First-principles data

formula & space group & case & method & remark & result \\
\hline
dehydrated a-SiO2 (strained, exposed Si sites, 1.4 free OH nm⁻²) & - & C atom (bonded to 2 H and 2 C; C-C 1.52 Å) of intact adsorbed BuPO3H2, θ = 0.69 nm⁻² & PBEsol ΔSCF on r²SCAN+rVV10 geometries & not checked against measurements; one small patch, and a learned potential made the glass; the surface is metastable, as it has a lower form; at best metastable, as a reacted form is lower & core-level C 1s binding-energy shift (relative to C bonded to 2 H and 2 C in gaseous BuPO3H2, 1.52 and 1.52 Å from its heavy neighbours) 0.41 eV \\
Cu & Fm-3m & jump of one solute Mo atom into a neighboring Cu vacancy, 2.53 Å jump with fractional vector 0, 0.5, 0.5 & RPBE & not checked against measurements; not relaxed in its magnetic state & saddle-point energy relative to the initial state 0.64 eV \\